Calculated properties

Task: estimate the r²SCAN result for the Li_Ga–O_N center in wurtzite gallium(III) nitride [P63mc] (charge state -1) (remark: such values missed their lab check).
Answer: N 1s core-electron binding energy shift ΔCEBE referenced to defect-free bulk (initial-state model, mean of 2 atoms at a distance of 2.5 Å from the defect centre) -1.46 eV, initial-state shift in N 1s core-electron binding energy (ΔCEBE) from its perfect-crystal value, for a single atom 2.6 Å from the defect center -1.48 eV, N 1s core-electron binding energy shift ΔCEBE referenced to defect-free bulk (initial-state model, mean of 2 atoms at a distance of 3.7 Å from the defect centre) -0.16 eV and N 1s core-electron binding energy shift ΔCEBE referenced to defect-free bulk (initial-state model, mean of 2 atoms at a distance of 4.0 Å from the defect centre) -0.17 eV